At the DFT (r2SCAN) level, LuYO$_{3}$ [Pnma] shows an electron effective mass of 0.51 m_0.
At the r²SCAN+U level, CaCr2O4 [Pnma] shows an electron effective mass of 9.70 m_0.
According to r²SCAN+rVV10, C$_{10}$H$_{10}$ClNO$_{4}$ [P2$_{1}$/m] has an electron effective mass of 7.40 m_0.
According to DFT (r2SCAN), KCd2GaO4 [I-42m] has an electron effective mass of 0.23 m_0.
At the DFT (r2SCAN) level, BaSO$_{4}$ [Pnma] shows an electron effective mass of 0.51 m_0.
According to r²SCAN+rVV10, Ag$_{2}$PdBr$_{8}$ [C2/m] has an electron effective mass of 1.70 m_0.
At the r²SCAN+rVV10 level, K2Sc2SnS6 [C2/m] shows an electron effective mass of 0.72 m_0.
At the DFT (r2SCAN) level, Mg2ZnIrO6 [No. 146] shows an electron effective mass of 2.10 m_0.